Calculated properties

* Ni11Ge2Se4 (P4mm): r2SCAN+rVV10 exfoliation energy 30.9 meV/Å²